Simulation summary

DFT-r2SCAN run on Cs2MgZn3F12 in R-3m finished: resistivity times mean free path along worst axis = 121 ×10⁻¹⁶ Ω m², spin polarisation of current = -100 %
DFT-r2SCAN run on CaLa3Zn2 in P4/mmm finished: volume = 31.4 Å³ per atom
DFT-r2SCAN run on Sc2AgSi3 in Fmmm (remark: metallic, and in good metals electrons carry most of the heat) finished: bulk over shear modulus = 1.98, longitudinal sound speed = 6.25 km/s, transverse sound speed = 3.43 km/s, mean sound speed = 3.83 km/s, Debye temperature = 438 K, minimum lattice thermal conductivity = 1.1 W/(m K)
r2SCAN+rVV10 run on Sr4BiAsN in Cmcm finished: electrons per atom (filled shells, Bi 6s) = 1.8, band centre from the Fermi level (filled shells, Bi 6s) = -9.53 eV, electrons per atom (filled shells, Bi 6p) = 4.8, band centre from the Fermi level (filled shells, Bi 6p) = -0.87 eV, electrons per atom (filled shells, As 4s) = 1.8, band centre from the Fermi level (filled shells, As 4s) = -8.91 eV
DFT-r2SCAN run on RuRh2Ga4 in I4/mmm finished: mean Bader basin volume (Ru) = 17.6 Å³, mean Bader basin volume (Rh) = 17.5 Å³, mean Bader basin volume (Ga) = 12.9 Å³
DFT-r2SCAN run on La11Rh4In9 in Cmmm finished: calculated band gap = 0.00 eV
DFT-r2SCAN run on La4Ir in Cmce finished: magnetisation = 0.045 T, spin polarisation at Fermi level = 22 %
r2SCAN+rVV10 run on Cs2HgSe2 in Pbam finished: shear modulus = 6.7 GPa, Young's modulus = 17.7 GPa, Poisson ratio = 0.31, density = 5.19 g/cm³, hydrostatic bulk modulus = 15.9 GPa, universal anisotropy index = 0.57
DFT-r2SCAN run on CeBe13 in Fm-3c finished: electrons per atom (filled shells, Ce 5d) = 2.4, band centre from the Fermi level (filled shells, Ce 5d) = -2.52 eV, electrons per atom (filled shells, Ce 4f) = 0.9, band centre from the Fermi level (filled shells, Ce 4f) = -0.39 eV
DFT-HSE06 run on As8Se9 in R-3m finished: calculated least direct gap = 0.12 eV, calculated band gap with spin-orbit coupling = 0.00 eV
DFT-r2SCAN run on Gd3Ni in Pnma finished: nearest neighbours (Gd–Ni) = 2.77 Å
r2SCAN+rVV10 run on Ba2CeCu2Se5 in C2/m finished: electron mass (along b) = 7.9 m_e
r2SCAN+rVV10 run on C20H12Cd3N14S6 in P-1 finished: energy above hull = 275 meV/atom, cohesive energy = 4.88 eV/atom, density = 2.20 g/cm³
DFT-r2SCAN run on Pd3GaSb in P21/m finished: mean Bader charge (Pd) = -0.37 e, mean Bader charge (Ga) = 0.60 e, mean Bader charge (Sb) = 0.50 e
r2SCAN+rVV10 run on Ba6Te3SeS2 in C2/m finished: nearest neighbours (Ba–S) = 3.26 Å, nearest neighbours (Ba–Se) = 3.31 Å, nearest neighbours (Ba–Te) = 3.43 Å
r2SCAN shifted to the HSE06 gap + SOC run on C4H14Br4N2Pb in P-1 finished: refractive index at 589 nm (nearly perpendicular to the ab plane) = 1.95, refractive index at 589 nm (at 30° from a) = 2.02, refractive index at 589 nm (at 30° from b) = 2.03